bixbyite In2O3 (Ia-3, #206), Zn–Sn defect pair (Zn_In–Sn_In), charge +1, spin 1/2, on the In site with 6 O at a mean 2.19 Å and the In site with 6 O at a mean 2.19 Å, about C1 symmetry, nucleus: In with 6 O at 2.12 to 2.26 Å, 2.26 Å from the atom with the most spin
functional: HSE06
remark: a lower, rearranged state exists; the isotropic part lacks core polarization
principal ¹¹⁵In hyperfine value (smallest in size): -56.0 MHz
principal ¹¹⁵In hyperfine value (middle in size): -58.2 MHz
principal ¹¹⁵In hyperfine value (largest in size): -63.9 MHz

romarchite (SnO), Y–In defect pair (Y_Sn–In_Sn), charge 0, atom: Y with 4 O at 2.21 to 2.22 Å, part of the defect
functional: PBEsol ΔSCF on r2SCAN geometries
remark: such values missed their lab check, which had only other elements; less sure, as charge may have moved towards the hole
core-level Y 3d binding-energy shift (relative to Y on Sn's site at charge +1): -0.27 eV

wurtzite Al0.67Sc0.33N(0001) capacitor with short-circuited Mo(110) electrodes, 8 cation planes thick, ordered alloy with zigzag chains of the rarer cation, bcc Mo strained to fit the film, abrupt single-domain model, with 1/3 H added for each outermost cation at its top interface, polarized toward the top interface
functional: RPBE on r2SCAN+rVV10 geometries
remark: the same calculation in HSE06 missed its lab check
electron barrier (interface that the polarization points away from): 0.95 eV
electron barrier (interface that the polarization points toward): 1.25 eV
hole barrier (interface that the polarization points away from): 2.07 eV
hole barrier (interface that the polarization points toward): 1.77 eV

Ti(CH2)(CH3)Cp2 adsorbed on Si/Ti-terminated C54-TiSi2(131) (axes a < b < c)
functional: rev-vdW-DF2
remark: an adsorbate's ring lies on the surface, and has nearly left its metal
C-H bond length within the adsorbate: 1.15 Å

InGaZnO4 (P2/m), Sn on Ga's site next to W on In's site, with its cations ordered, on the In site with 6 O neighbours at a mean 2.19 Å, net spin 1 μB at charge +3 and 2 μB at charge +2
functional: HISS
remark: the same atoms are lower as another defect; the pair isn't bound at some charges; such values missed their lab check
relaxation energy (charge +3, from the geometry of charge +2): 1.05 eV
Huang Rhys factor (charge +3, from the geometry of charge +2): 29
effective phonon energy (charge +3, along the +3/+2 configuration coordinate): 32 meV
relaxation energy (charge +2, from the geometry of charge +3): 1.12 eV
Huang Rhys factor (charge +2, from the geometry of charge +3): 32
effective phonon energy (charge +2, along the +3/+2 configuration coordinate): 31 meV

H2O2-mediated Ti–O bond scission in the TiO2 model cluster Ti(OH)F2-OTi(OH)3 in water without cleavage of the etchant's O–O bond, 3 extra explicit H2O, [etchant] = 1 M, incoming ligand coordinates to the metal first
functional: PBE0-D3(BJ)/SMD//B3LYP-D4
remark: this method missed its lab check; the metal has fewer neighbors than in many solids, so may react far more easily than its film; the metal may hold too few waters; ωB97M-V's barriers on metals are below measured ones; forms with a further bridge, which can be much lower, were left out
Gibbs energy barrier at 25 °C (largest rise from the reactants or any minimum reached first): 44.6 kJ/mol
log10 of the Eyring rate per bond in s⁻¹ (25 °C, 1 mol/L of etchant): 5.0

ZrO2 (polar orthorhombic Pca2₁) doped with Sr on 6.25% of the cation sublattice and charge-balanced by vacancies on 3.12% of O sites, Zr30Sr2O62 SQS (one configuration), (001) film strained biaxially by +2%, collective polarization reversal, o-t-o path
functional: r2SCAN+rVV10
remark: not checked against measurements; the tetragonal structure is distorted; the reversed state isn't stable
barrier to reach the tetragonal phase: 16.4 meV per formula unit

free-standing (011) slab of polar orthorhombic (Pca21) ZrO2 with 8 cation layers, c-axis polarization, per 38 Å² cell: 2 extra F⁻ on the positive side, 2 F in place of O on the negative side
functional: one-shot HSE06 on r2SCAN+rVV10 orbitals and geometries
remark: not checked against measurements; the bare film is only metastable; it may have no barrier to the lower form; only metastable
change in ionisation energy from the bare film (from the bulk band edge, mean of both faces): -0.05 eV

Ga2O3 (amorphous), O atom (bonded to 2 Ga at 1.78 to 1.83 Å), undefected host, quenched structure no. 7
functional: r2SCAN
remark: such values missed their lab check; a learned potential made the glass
quadrupole coupling C_Q of ¹⁷O: 4.99 MHz
field-gradient asymmetry η: 0.88

isolated Sn adatom on Ni(100)
functional: r2SCAN+rVV10
remark: this method missed its lab check on barriers
hopping diffusion barrier in the easiest direction: 0.526 eV

ZnS (F-43m, #216), under uniaxial tension along [100], all other stress components relaxed
functional: RPBE
true tensile stress (at 15% tensile strain): 9.86 GPa
true tensile stress (at 17.5% tensile strain): 11.6 GPa
true tensile stress (at 20% tensile strain): 13.4 GPa
true tensile stress (at 22.5% tensile strain): 15.1 GPa
true tensile stress (at 25% tensile strain): 16.8 GPa
true tensile stress (at 27.5% tensile strain): 18.3 GPa

CuCl2 (001), reaction Cu(tfac)* + Cl* + Htfac(g) → Cu(tfac)2* + HCl(g) (tfac = trifluoroacetylacetonate) at a top Cu atom (originally bonded to 4 Cl), lateral cell area of 1.67 nm²
functional: r2SCAN+rVV10
remark: not checked against measurements; a lower magnetic state may exist; a state is an ion pair, not a neutral adsorbed molecule; its electronic state is in doubt
reaction energy of the ligand's uptake: 0.50 eV

NbSi2 (P6_222, #180), vacancy-assisted Au migration, replacing niobium, with a niobium-site vacancy as its partner
functional: optB86b-vdW on r2SCAN geometries
remark: not checked against measurements
solute-vacancy binding energy (positive if they attract): 0.29 eV

scission of surface-bound RhCl(CO)2 into surface-bound RhCl(CO) and CO on Rh(211) predosed with Si to 3.7 atoms/nm², simulation cell of 1.07 nm² in the surface plane
functional: rev-vdW-DF2
remark: this method missed its lab check on clean surfaces' barriers; a bond is so stretched that an adsorbate may be little more than its pieces; a ligand is bound by another atom than usual; an adsorbed state may be short-lived; it may split as it lands
activation barrier from the adsorbed reactant: 0.03 eV

initially adsorbate-free Si(111)-(2×2) with adatoms and rest atoms, bearing 5.9 adsorbed HBr per nm², lateral cell area of 1.53 nm²
functional: RPBE//r2SCAN+rVV10
remark: a rebuilt layer, which a real surface needn't reach; r2SCAN+rVV10 missed its lab check on level shifts
shift of the vacuum level from the unmodified surface (against the potential deep in the slab): 0.43 eV

rhombohedral BaTiO3, interstitial Pt atom (Pt_i)
functional: G0W0 from r2SCAN + r2SCAN relaxation energies
remark: a lower state may be missing; spin-orbit coupling matters here, and is left out; less sure for a partly filled d or f shell; the host's gap is unsure; not converged with the cell's size; not checked against measurements
transition level above valence band (+3/+2): 0.70 eV

LaF3 (0001), reaction La* + 3 F* + CF3COOH(g) → La vacancy + LaF2(CF3COO)(g) + HF(g) at a top La atom (originally bonded to 9 F), lateral cell area of 1.33 nm²
functional: ωB97M-V//r2SCAN+rVV10
remark: r2SCAN+rVV10 missed its lab check on which materials etch
overall reaction energy per atom removed: 6.19 eV

zinc-blende InP (F-43m, #216), Ga at the P position (Ga_P), charge +3, spin 1/2, about Cs symmetry, nucleus: P with 4 In at 2.56 to 2.59 Å, 3.21 Å from the atom with the most spin, mean of 2 alike
functional: DD-PBE0 on HSE06 geometries
remark: this charge is never the stable one; the isotropic part lacks core polarization
isotropic ³¹P hyperfine coupling a: 111 MHz
axial ³¹P hyperfine coupling b (A∥ = a + 2b): 27.8 MHz

protolytic elimination of HCl from Mo(NH2)Cl4 + NH3 to form Mo(NH2)2Cl3 in the gas phase
functional: ωB97X-D3(BJ)
Mo-Cl distance (reacting bond in the first reactant): 2.30 Å
Mo-Cl Mayer bond order (reacting bond in the first reactant): 1.11
Hirshfeld charge on the Mo in the first reactant: 0.70 e
H-N distance (reacting bond in the second reactant): 1.01 Å
H-N Mayer bond order (reacting bond in the second reactant): 1.00

clean Co(0001), C atom (bonded to 2 H and 2 C; one of 2 alike) of intact adsorbed BuSH, adsorbed at an areal density of 1.19/nm²
functional: r2SCAN ΔSCF on r2SCAN+rVV10 geometries
remark: its lab check passed, but had no case like this; at best metastable, as a reacted form is lower; the hole is probably overscreened in this small cell
core-level C 1s binding energy (from the Fermi level, calibrated to one measured line): 285.06 eV

I in place of one Si atom 4.5 Å below the Mo/Si-terminated tetragonal MoSi2(110) surface
functional: r2SCAN+rVV10 on rescaled rev-vdW-DF2 geometries
remark: the same calculation in rev-vdW-DF2 missed its lab check on pure metals
substitution energy (I taken from gaseous HI minus ½ H2, Si returned to solid Si): 4.88 eV

H3PO4-assisted hydrolysis of the Si–N bond in the SiCN cluster model Si(NH2)3-NHSi(CH3)3 in aqueous solution, 3 extra explicit H2O, [etchant] = 1 M, associative pathway
functional: LC-ωPBE-D3(BJ)/SMD//B3LYP-D4
remark: this method missed its lab check
Gibbs energy of the first transition state relative to the separated reactants (Si-O forms, 25 °C): -4.3 kJ/mol
Gibbs energy of the second transition state relative to the separated reactants (2 H transfers, 25 °C): -17.7 kJ/mol
Gibbs energy of the second intermediate relative to the separated reactants (adduct, 25 °C): -65.3 kJ/mol

α-Al2O3 (R-3c, #167), Hf–C defect pair (Hf_Al–C_O), charge 0, spin 1/2, about C1 symmetry, nucleus: Hf with 5 O at 1.99 to 2.15 Å and 1 C at 2.05 Å, part of the defect, 2.05 Å from the atom with the most spin
functional: DD-PBE0 on HSE06 geometries
remark: the isotropic part lacks core polarization
isotropic ¹⁷⁷Hf hyperfine coupling a: 217 MHz
axial ¹⁷⁷Hf hyperfine coupling b (A∥ = a + 2b): 19.8 MHz

(0001) face of β-Si3N4 bearing 6.0 NH2 and 6.0 NH per 100 Å², reaction N-H* + Sn(iPr)(NMe2)3 → N-Sn(iPr)(NMe2)2* + HNMe2 (first ligand exchange), periodic cell with a 1.50 nm² cross section
functional: RPBE//r2SCAN+rVV10
remark: not checked against measurements
adsorption energy before reaction (negative if bound): 0.50 eV
reaction energy (from the separated reactants to the separated products): 0.43 eV
reaction energy (from the separated reactants to the separated products, at the best site found): 0.34 eV
reaction energy (from the separated reactants to the adsorbed products, before desorption): 2.01 eV

TiN (Fm-3m, #225), ordered alloy with V substituting for 1 of 8 Ti atoms, neutral Ti7VN8 cell of symmetry Fm-3m
functional: r2SCAN
mean lattice constant a (of the host's cell): 4.225 Å
magnetic moment of V: 1.55 μB

gas-phase abstraction Pt(acac)2 + Cl → Pt(CH3C(O)CHC(CH2)O)(acac) + HCl, acac: acetylacetonate
functional: ωB97M-V//ωB97X-D3(BJ)
remark: this method missed its lab check on activation energies
activation enthalpy at 298 K (from separated reactants, doublet path): -8.9 kJ/mol

Ge(111), with one H on each top Ge atom, after replacing 4.8 H per nm² by Cl, 1.25 nm² cell
functional: HSE06//r2SCAN+rVV10
remark: r2SCAN+rVV10 missed its lab check on level shifts
highest occupied level of the slab's upper half (relative to vacuum): -6.09 eV
lowest unoccupied level of the slab's upper half (relative to vacuum): -4.96 eV

V_O filled by one H in amorphous In-La-O, In:La = 5:1, Fermi level at the conduction-band minimum, relative to ½O2 and ½H2
functional: HSE06
remark: a learned potential made the glass; not checked against measurements
standard deviation over sites of the formation energy (charge +1): 0.28 eV

HfSiO4 (I4_1/amd, #141), interstitial Pt atom (Pt_i), lowest-energy state along the hop path
functional: PBEsol
remark: not checked against measurements
lowest principal value of the elastic dipole (positive if it expands the crystal) (charge +2, Fermi level at the valence band top): 8.9 eV
middle principal value of the elastic dipole (positive if it expands the crystal) (charge +2, Fermi level at the valence band top): 18.1 eV
highest principal value of the elastic dipole (positive if it expands the crystal) (charge +2, Fermi level at the valence band top): 23.2 eV

cyclo[C(CH3)(SiCl3)CHCHCHCH] on Si-terminated ZrSi2(021) (c < a < b)
functional: RPBE//rev-vdW-DF2
remark: the same calculation in rev-vdW-DF2 missed its lab check
adsorption energy (negative if bound): 0.37 eV
formation energy (against CH4(g), SiH4(g), HCl(g) and H2(g)): 5.74 eV

amorphous mixed oxide of indium, gallium and zinc in the atomic proportions 1:1:4, O atom (bonded to 1 In and 3 Zn; 3.07 Å from the defect) at an O vacancy (charge 0; the missing O was bonded to 4 Zn; nearest metals Zn at 1.6 Å, Zn at 1.9 Å, Zn at 1.9 Å, Zn at 3.0 Å and In at 3.6 Å)
functional: r2SCAN
remark: such values missed their lab check; a learned potential made the glass
quadrupole coupling C_Q of ¹⁷O: -1.65 MHz
field-gradient asymmetry η: 0.62

a-SiC:H (42 at.% H, Si<sub>40</sub>C<sub>44</sub>H<sub>60</sub>), reaction Si-CH3 + H2S → Si-SH + CH4 of one molecule with one Si-CH3 bond, low-product bond of 1.89 Å, the attacked Si in 4-fold C coordination, the leaving C linked to 3 H and 1 Si at 104°, 109° and 122° to the bond
functional: r2SCAN+rVV10
remark: the glass is a bond-switching model
zero-point correction to the energy of the molecule beside the bond before it reacts (relative to the free gas and the empty glass): 0.07 eV
zero-point correction to the reaction energy (from the free gas and the empty glass, with the by-product removed to the gas): 0.07 eV